{"formula": "Al(N(CH₃)₂)2(a) + ZrI₄(a) → Al(N(CH₃)₂)2I(a) + ZrI₃(a) on Al-terminated D023-ZrAl₃ (110)", "xc": "rev-vdW-DF2", "length of the breaking Zr-I bond in the transition state [Å]": 3.73, "forming Al-I bond distance at the TS [Å]": 3.23, "ν‡ (magnitude of the imaginary frequency, fixed slab) [cm^-1]": 56, "net Bader charge on the adsorbate in the activated complex [e]": -1.77, "zero-point energy correction to the forward activation energy [eV]": 0.00}